* amorphous oxide with a metal composition of In:Ga:Zn = 1:4:1, O atom (bonded to 2 Ga and 1 Zn; 3.18 Å from the defect) at an O vacancy holding one H (charge +1; as H on metal; the missing O was bonded to 1 In and 2 Ga; nearest metals Ga at 1.9 Å, In at 2.5 Å, Ga at 2.9 Å, Ga at 2.9 Å and Ga at 3.3 Å): r2SCAN meta-GGA (remark: not checked against measurements; a learned potential made the glass; without the cell's charged background, about 0.2 eV higher per unit of positive charge; with the core hole its sign may differ) initial-state O 1s binding-energy shift (relative to its element's mean in the defect-free film) 0.25 eV, initial-state O 1s binding-energy shift (relative to the same atom without the defect) 0.23 eV
* CH3C-precovered Rh(111) (4.0 CH3C per nm²) with adsorbed HCOOH, 1.01 nm² of surface per periodic cell: RPBE//rev-vdW-DF2 (remark: the same calculation in rev-vdW-DF2 missed its lab check on clean surfaces; an adsorbed state may be short-lived) change in adsorption energy from the clean surface (positive if weaker) 0.14 eV
* gas-phase DEA channel SnO(OH) + e⁻ → SnO + OH⁻: r2SCAN-D4//ωB97X-D3(BJ) (remark: not checked against measurements) thermochemical threshold energy at 0 K 0.38 eV
* bilayer of MoSSe (S-Mo-Se from the bottom) sliding from AbA BcB to AbA CaC stacking, stacking written from the bottom layer up, anion sites capitalized: optB86b-vdW (remark: not checked against measurements; sensitive to the choice of valence shells) interlayer binding energy (in AbA BcB stacking) 25.51 meV/Å², sliding barrier (out of AbA BcB stacking) 19.97 meV per unit cell, sliding barrier per area (out of AbA BcB stacking) 2.216 meV/Å², sliding barrier (out of AbA CaC stacking) 12.40 meV per unit cell, peak interlayer shear stress (out of AbA BcB stacking) 572 MPa